With GGA-PBE, we obtain for the orthorhombic HfZrSi2 (100) surface [Pmn2_1] (7.5 Å thick film) a DOS within ~0.2 eV of EF of 0.451 states/eV per atom.
Calculations on Co substituting for Pd (Co_Pd) in trigonal Cs4PdPtC4 [P-3m1] (1 out of 4) with optB88-vdW (remark: doubtful) yield a net spin magnetisation per cell of 1 μ_B.
With GGA-PBEsol, we obtain for neutral interstitial O (O_i) in hexagonal Rh [P6_3/mmc] (36-atom supercell, elemental reference states) an energy of formation of 1.45 eV.
With LDA, we obtain for monoclinic ScAlN2 [Cm] (remark: doubtful: it relaxed to a cell whose proportions differ from the given one's by over 8%) an average electron effective mass of 0.59 m0.
Calculations on VMoW2O10 [Cm] with SCAN (remark: doubtful: it includes the strain energy of another functional's geometry) yield a mixing energy relative to MoWO5 and VWO5 in the Amm2 structure of -27.25 meV per atom.
Calculations on the (10-10) surface of NiFe [R-3m] (4.3 Å film) with GGA-PBEsol yield a surface energy per unit area of 2.63 J/m^2.
With MACE-MPA-0 (machine-learned potential), we obtain for a neutral O vacancy in MgZnO2 [R-3m] (28-atom cell, from the pure elements) an energy of formation of 5.72 eV.
With r²SCAN, we obtain for the phenacite-type Ge3N4 (0001) surface (4.7 Å thick film) an ionization energy of 6.31 eV.
Calculations on the MnP-type PdGe (001) surface (9.5 Å thick film) with rev-vdW-DF2 yield a DOS within ~0.2 eV of EF of 0.512 states/eV per atom.
Calculations on orthorhombic PbCdS2 [Pmn2_1] with LDA (remark: doubtful: it includes the strain energy of another functional's geometry) yield an E_form of -0.55 eV/atom.
With rSCAN, we obtain for N substituting for B in Fe2AlB2 [Cmmm] (25% N) a DOS within ~0.4 eV of EF of 0.502 states/eV per atom, a spin polarization near the Fermi level of -40.40 %, a net spin magnetisation per cell of 5.811 μ_B and a max. atomic spin moment ms of 1.708 μ_B.
With r2SCAN+rVV10, we obtain for the trigonal ZrTi2N3 (10-10) surface [P-3m1] (10.6 Å thick film) (remark: doubtful: it includes the strain energy of another functional's geometry) a surface energy per unit area of 2.97 J/m^2.